| Crystal | Theory | Remark | Result |
|---|---|---|---|
| cubic Na(100) on cubic Ti3AlN(100) | r2SCAN+rVV10 | - | work of separation 0.949 J m⁻²; shortest film–substrate distance 3.30 Å; contact potential difference (CPD) -1.48 eV |
| cubic Xe(111) on trigonal BaMg2Bi2(0001) | r2SCAN+rVV10 | - | work of separation 0.151 J m⁻²; shortest film–substrate distance 3.62 Å; interface dipole -0.309 eV |
| Fm-3m CaO(100) on Fm-3m CaF2(111) | r2SCAN+rVV10 | - | work of separation 0.647 J m⁻²; shortest film–substrate distance 2.34 Å; interface dipole -0.410 eV |
| Im-3m Nb(110) on Fm-3m YN(100) | r2SCAN+rVV10 | this method failed a lab check: work of separation | work of separation 2.05 J m⁻² |
| rhombohedral InSe(0001) on orthorhombic MgB7(011), lattice match 2 | r2SCAN+rVV10 | - | work of separation 0.755 J m⁻²; shortest film–substrate distance 2.12 Å; interface dipole -0.0926 eV |
| monoclinic MgWO4(110) on orthorhombic BaZnF4(010) | r2SCAN+rVV10 | - | work of separation 0.631 J m⁻²; shortest film–substrate distance 1.98 Å; interface dipole 0.917 eV |
| rhombohedral Ni3S2(10-11) on hexagonal CuScO2(11-20) | r2SCAN+rVV10 | this method failed a lab check: work of separation | work of separation 0.923 J m⁻² |
| hexagonal Ti(10-11) on monoclinic InGa3N4(010) [wurtzite (11-20)] | r2SCAN+rVV10 | this method failed a lab check: work of separation | work of separation 5.00 J m⁻² |
| cubic Ta(110) on cubic FeCo(110) | r2SCAN+rVV10 | - | work of separation 5.24 J m⁻²; shortest film–substrate distance 2.60 Å; contact potential difference (CPD) -0.0117 eV |
| cubic BAs(110) on rhombohedral GaBO3(10-14) | r2SCAN+rVV10 | - | work of separation 1.73 J m⁻²; shortest film–substrate distance 1.43 Å; interface dipole 0.344 eV |
| P63mc CdSe(11-20) on F-43m BN(110) | r2SCAN+rVV10 | - | work of separation 0.370 J m⁻²; shortest film–substrate distance 2.33 Å; interface dipole -0.652 eV |
| rhombohedral NiBr2(0001) on cubic Ge(111) | r2SCAN+rVV10 | - | work of separation 0.400 J m⁻²; shortest film–substrate distance 3.59 Å; interface dipole -0.228 eV |
| orthorhombic SiSe2(010) on cubic InP(110), lattice match 2 | r2SCAN+rVV10 | - | work of separation 0.179 J m⁻²; shortest film–substrate distance 3.37 Å; interface dipole -0.247 eV |
| cubic KCl(100) on rhombohedral NaRhO2(10-14) | r2SCAN+rVV10 | - | work of separation 0.435 J m⁻²; shortest film–substrate distance 2.52 Å; interface dipole -1.04 eV |
| Im-3m Na(100) on Fm-3m Rh2P(110), fit 3 | r2SCAN+rVV10 | - | work of separation 1.59 J m⁻²; shortest film–substrate distance 2.83 Å; contact potential difference (CPD) -2.18 eV |
| bilayer TiTeSe | r2SCAN+rVV10 | this method failed a lab check: work of separation | work of separation 0.330 J m⁻² |
| cubic YSb(100) on tetragonal HfSiO4(110) | r2SCAN+rVV10 | this method failed a lab check: work of separation | work of separation 0.765 J m⁻² |
| P63/mmc Hf(10-11) on P-6m2 WC(10-10) | r2SCAN+rVV10 | - | work of separation 5.40 J m⁻²; shortest film–substrate distance 2.07 Å; contact potential difference (CPD) -1.48 eV |
| cubic GaAs(100) on monoclinic La2Si2O7(001), lattice match 2 | r2SCAN+rVV10 | - | work of separation 0.760 J m⁻²; shortest film–substrate distance 1.92 Å; interface dipole 1.25 eV |
| cubic PrMg(100) on cubic Cu(100) | r2SCAN+rVV10 | - | work of separation 2.33 J m⁻²; shortest film–substrate distance 2.78 Å; contact potential difference (CPD) -1.99 eV |
| Ag(111)–BaSO4(001) interface | r2SCAN+rVV10 | this method failed a lab check: a work of adhesion's change between two substrates | work of separation 0.430 J m⁻²; work of adhesion Wad (at most 2γ_metal) 0.426 J m⁻²; θc 131 degrees |
| Fm-3m Au(111) on I4/mcm CuAl2(110) | r2SCAN+rVV10 | - | work of separation 2.64 J m⁻²; shortest film–substrate distance 2.57 Å; contact potential difference (CPD) 0.967 eV |
| In(101)–MoN(10−10) interface | r2SCAN+rVV10 | - | work of separation 1.17 J m⁻²; work of adhesion Wad (at most 2γ_metal) 1.03 J m⁻²; θc 0 degrees; equilibrium interfacial distance d0 2.12 Å |
| cubic Cu(100) on hexagonal CuAlO2(10-10) | r2SCAN+rVV10 | this method failed a lab check: work of separation | work of separation 1.07 J m⁻² |
| Pm-3m KTaO3(110) on P21/c Pb2O3(100) | r2SCAN+rVV10 | - | work of separation 0.793 J m⁻²; shortest film–substrate distance 2.40 Å; interface dipole 0.0839 eV |
| P42/mnm Ti2N(210) on P63/mmc Mg(0001), fit 2 | r2SCAN+rVV10 | - | work of separation 2.47 J m⁻²; shortest film–substrate distance 2.17 Å; contact potential difference (CPD) 0.126 eV |
| F-43m ErAuSn(110) on Fd-3m Ge(110) | r2SCAN+rVV10 | - | work of separation 1.99 J m⁻²; shortest film–substrate distance 2.57 Å; interface dipole -0.648 eV |
| rhombohedral YOF(01-12) on rhombohedral BaNiF6(10-10) | r2SCAN+rVV10 | - | work of separation 0.611 J m⁻²; shortest film–substrate distance 2.33 Å; interface dipole -0.128 eV |
| cubic Nb(100) on rhombohedral CaPtF6(11-20) | r2SCAN+rVV10 | this method failed a lab check: work of separation | work of separation 5.44 J m⁻² |
| orthorhombic CoB(001) on tetragonal Ti2N(110) | r2SCAN+rVV10 | - | work of separation 4.96 J m⁻²; shortest film–substrate distance 2.20 Å; contact potential difference (CPD) 1.59 eV |
| tetragonal Sr4P2O(001) on cubic MgO(100) | r2SCAN+rVV10 | - | work of separation 0.535 J m⁻²; shortest film–substrate distance 2.65 Å; interface dipole 0.154 eV |
| Cmcm HfSi2(021) on R-3m PtCoO2(0001) | r2SCAN+rVV10 | - | work of separation 5.88 J m⁻²; shortest film–substrate distance 2.18 Å; contact potential difference (CPD) -0.332 eV |